First-principles data

rev-vdW-DF2 run on reaction RuCp2* → Ru(Cp)* + (Cp)* on Al/Ru-terminated RuAl(110) (remark: this method missed its lab check; the path may rise further; only an estimate, as no saddle converged) finished: activation energy from the adsorbed reactant = 1.82 eV, energy of the activated complex relative to the reactant in the gas phase = 0.96 eV
optB88-vdW//rev-vdW-DF2 run on reaction Ti(N(CH3)2)2Cl* → Ti(N(CH3)2)Cl* + N(CH3)2* on Si/Ti-terminated Ti5Si3(0001) (remark: the same calculation in rev-vdW-DF2 missed its lab check; the program warned about an electronic state) finished: activation energy from the adsorbed reactant = 0.59 eV
RPBE//rev-vdW-DF2 run on dissociation of adsorbed H2O into OH* and H* on Al-terminated NiAl(100) finished: activation energy from the adsorbed reactant = 0.33 eV, energy of the activated complex relative to the reactant in the gas phase = -0.19 eV
RPBE//rev-vdW-DF2 run on the reaction CHOH* → CH* + OH* on Ir(100) finished: activation energy from the adsorbed reactant = 0.66 eV
optB88-vdW//rev-vdW-DF2 run on SiH3Cl* → SiH3* + Cl* on the Si-terminated NbSi2(10-12) surface with 7.8 CH3/nm² preadsorbed, 1.53 nm² cell (remark: the same calculation in rev-vdW-DF2 missed its lab check on clean surfaces' barriers; the surface itself rearranges; the layer rearranges into a higher form than its reference, and a lower one may exist; the barrier may be too high, as the path starts above the reactants' lowest state; may include a further rebuilding of the surface; the barrier may be too low, as DFT didn't follow the whole path) finished: activation energy from the adsorbed reactant = 0.78 eV, reverse activation energy relative to the separately adsorbed products = 1.34 eV
r²SCAN+rVV10//rev-vdW-DF2 run on the reaction Hf(CH3)Cp2* → Hf(CH3)(Cp)* + (Cp)* on Si-terminated HfSi(210) (axes b < c < a) (remark: the same calculation in rev-vdW-DF2 missed its lab check) finished: activation energy from the adsorbed reactant = 0.31 eV
optB88-vdW//rev-vdW-DF2 run on reaction Ni(CH2CHCH2)(Cp)* → Ni(cyclo[CCHCHCHCH])(CH2CHCH2)* + H* on Ni/Si-terminated NiSi(111) precovered with 1.9 (Cp) per nm², 1.54 nm² cell (remark: the same calculation in rev-vdW-DF2 missed its lab check on clean surfaces' barriers) finished: activation energy from the adsorbed reactant = 1.34 eV, energy of the activated complex relative to the reactant in the gas phase = -0.83 eV
r²SCAN+rVV10//rev-vdW-DF2 run on the reaction Ru(cymene)(tmm)* → Ru(CH2C(CH)CH2)(cymene)* + H* on Ru(0001) precovered with 3.8 NH per nm², 1.59 nm² cell, cymene: p-cymene, tmm: trimethylenemethane (remark: the same calculation in rev-vdW-DF2 missed its lab check on clean surfaces' barriers) finished: activation energy from the adsorbed reactant = 0.64 eV
optB88-vdW//rev-vdW-DF2 run on reaction Al(N(CH3)2)2(acac)* → Al(N(CH3)2)(acac)* + N(CH3)2* on Al/Cu-terminated η2-CuAl(001) (axes b < c < a), acac: acetylacetonate (remark: the same calculation in rev-vdW-DF2 missed its lab check) finished: activation energy from the adsorbed reactant = 0.48 eV, energy of the activated complex relative to the reactant in the gas phase = -2.95 eV
optB88-vdW//rev-vdW-DF2 run on the reaction H2O* → OH* + H* on Rh(211) precovered with 1.7 acac per nm², 1.78 nm² cell, acac: acetylacetonate (remark: the same calculation in rev-vdW-DF2 missed its lab check on clean surfaces' barriers) finished: activation energy from the adsorbed reactant = 0.89 eV, reverse activation energy relative to the separately adsorbed products = 1.14 eV
r²SCAN+rVV10//rev-vdW-DF2 run on SiH3CH3* dissociation to SiH2CH3* + H* on the (112) face of Si-terminated tetragonal MoSi2 carrying 4.0 PF3 per nm², 1.24 nm² cell (remark: the same calculation in rev-vdW-DF2 missed its lab check on clean surfaces' barriers; the surface itself rearranges; the layer rearranges into a lower form than its reference; the layer has a lower arrangement that the search missed; counts from the reactant's rearranged layer; the top may be too high, as its layer is in a higher form than the reactant's; the search may have missed a lower arrangement of the layer; only an estimate, as no saddle converged) finished: activation energy from the adsorbed reactant = 0.88 eV
r²SCAN+rVV10//rev-vdW-DF2 run on the reaction SiHCl3* → SiHCl2* + Cl* on Si-terminated tetragonal WSi2(112) precovered with 12.9 O per nm², 1.24 nm² cell (remark: the same calculation in rev-vdW-DF2 missed its lab check on clean surfaces' barriers; the surface itself rearranges; may include a further rebuilding of the surface; the barrier may be too low, as DFT didn't follow the whole path) finished: activation energy from the adsorbed reactant = 1.46 eV, reverse activation energy relative to the separately adsorbed products = 1.96 eV, energy of the activated complex relative to the reactant in the gas phase = 0.91 eV
RPBE//rev-vdW-DF2 run on *CH3OH → *CH2OH + *H on CH2CHCH2*-precovered Mo(321), 2.7 CH2CHCH2* nm⁻², 1.11 nm² cell (remark: the layer rearranges into a higher form than its reference, and a lower one may exist; the reactant is unbound in this method, so this means little) finished: activation energy from the adsorbed reactant = 1.02 eV
r²SCAN+rVV10//rev-vdW-DF2 run on the reaction SiClCH2CHCH2* → SiCH2CHCH2* + Cl* on Co/Si-terminated CoSi2(110) (remark: the same calculation in rev-vdW-DF2 missed its lab check; the surface itself rearranges) finished: activation energy from the adsorbed reactant = 0.68 eV
optB88-vdW//rev-vdW-DF2 run on the reaction Ti(C6H6)2* → Ti(C6H6)* + C6H6* on Si-terminated C54-TiSi2(111) precovered with 8.8 Si per nm², 1.82 nm² cell (remark: the same calculation in rev-vdW-DF2 missed its lab check on clean surfaces' barriers; the search may have missed a lower arrangement of the layer; DFT didn't follow the whole path) finished: activation energy from the adsorbed reactant = 0.79 eV, energy of the activated complex relative to the reactant in the gas phase = -1.28 eV
optB88-vdW//rev-vdW-DF2 run on the reaction Ni(CH3CH(CH2)CH3)Cl* → NiCl* + CH3CH(CH2)CH3* on Al-terminated Ni2Al3(10-11) (remark: the same calculation in rev-vdW-DF2 missed its lab check) finished: activation energy from the adsorbed reactant = 0.20 eV
r²SCAN+rVV10//rev-vdW-DF2 run on reaction Ni(tmeda)(CH3)Cl* → Ni(tmeda)Cl* + CH3* on Ni(111), tmeda: tetramethylethylenediamine (remark: the same calculation in rev-vdW-DF2 missed its lab check; the barrier may be far too high, as the path may not begin at the reactant's lowest pose; the saddle is mainly another motion than the bond's breaking; further bonds break past the saddle) finished: activation energy from the adsorbed reactant = 0.83 eV
rev-vdW-DF2 run on reaction Al(Me-amd)(CH3)* → Al(CH3)* + Me-amd* on Al/Cu-terminated θ-CuAl2(101), Me-amd: N,N'-dimethylacetamidinate (remark: this method missed its lab check) finished: activation energy from the adsorbed reactant = 0.45 eV
r²SCAN+rVV10//rev-vdW-DF2 run on Pt(CH2)(CH3)(CO)2* → Pt(CH3)(CO)2* + CH2* on Pt(111) (remark: the same calculation in rev-vdW-DF2 missed its lab check; a bond is so stretched that an adsorbate may be little more than its pieces; a ligand is bound by another atom than usual; the barrier may be far too high, as the path may not begin at the reactant's lowest pose) finished: activation energy from the adsorbed reactant = 0.80 eV
RPBE//rev-vdW-DF2 run on elementary step SiH3SiH* → SiH3* + SiH* over silicon-terminated ZrSi2(021) indexed with c < a < b (remark: a bond is so stretched that an adsorbate may be little more than its pieces; the barrier may be far too high, as the path may not begin at the reactant's lowest pose; the path may not begin at the reactant's pose) finished: activation energy from the adsorbed reactant = 0.43 eV
RPBE//rev-vdW-DF2 run on formation of SiBr* and Cl* from adsorbed SiBrCl on (010)-oriented ScSi with Sc/Si surface termination (Miller indices for c < a < b) (remark: the barrier may be far too high, as the path may not begin at the reactant's lowest pose; the saddle is mainly another motion than the bond's breaking) finished: activation energy from the adsorbed reactant = 0.40 eV
rev-vdW-DF2 run on elementary step Si3H8(ads) → SiH3SiH2SiH2(ads) + H(ads) on CsCl-structured RuSi(110) terminated by both Ru and Si, at CO precoverage of 6.2 nm⁻², 0.97 nm² cell (remark: this method missed its lab check on clean surfaces' barriers; it may split as it lands) finished: activation energy from the adsorbed reactant = 0.60 eV
RPBE//rev-vdW-DF2 run on CH2CHCH2* → CH2CHCH* + H* on δ-Ni2Si(100) (b < a < c), Ni-terminated, 11.5 Si nm⁻² precoverage, 1.05 nm² cell (remark: the surface itself rearranges; the barrier may be too high, as the path starts above the reactants' lowest state) finished: activation energy from the adsorbed reactant = 1.43 eV
r²SCAN+rVV10//rev-vdW-DF2 run on reaction SiH2I2* → SiH2I* + I* on Si-terminated PtSi(011) (axes b < a < c) precovered with 4.4 PF3 per nm², 1.58 nm² cell (remark: the same calculation in rev-vdW-DF2 missed its lab check on clean surfaces' barriers; the layer has a lower arrangement that the search missed; the surface itself rearranges; the layer rearranges into a higher form than its reference, and a lower one may exist; the search may have missed a lower arrangement of the layer) finished: activation energy from the adsorbed reactant = 0.63 eV